First-principles data

| crystal | system | theory | shortest distance from the molecule's Si to an inhibitor's H [Å] | height of the precursor's Si above the undisturbed layer's top heavy atom [Å] | net Bader charge of the adsorbed molecule [e] |
|---|---|---|---|---|---|
| pristine W(110) | (diisopropylamino)silane adsorbed on a full inhibitor layer of butanethiol (bound by BuSH → C4H9S* + ½ H2; 6.1 per nm²), surface cell area 1.48 nm² | r2SCAN+rVV10 | 2.95 | 3.2 | 0.01 |